First-principles data

The Cl vacancy in cubic Hg₃Se₂Cl₂ [I2₁3] (in the growth regime where the defect forms most readily) was studied in r²SCAN+rVV10 with HSE06 band edges, where its E_form at the VBM (q = +1) equals -1.33 eV and its E_form at the VBM (q = -1) equals 2.99 eV. Within r²SCAN, Ta on Zr's site next to a vacancy of Zr in monoclinic ZrO2 [P21/c] (remark: v_Zr can rearrange into a lower defect) is found to have a binding energy E_b (isolated defects minus complex) for Ta_Zr• + V_Zr′′′′ → (Ta_Zr-V_Zr)′′′ of 1.02 eV. Within r²SCAN with HSE06 band edges, a Si-for-Al substitution in tetragonal Ag₂GaAlS₄ [I-4] is found to have a number of unpaired electrons per defect of charge +1 of 0.00, a number of unpaired electrons per defect of charge 0 of 1 and a number of unpaired electrons per defect of charge -1 of 0.00. monoclinic Sc₅HfN₄ [C2/m] was studied in r²SCAN, where its V/N equals 14.0 Å³ per atom.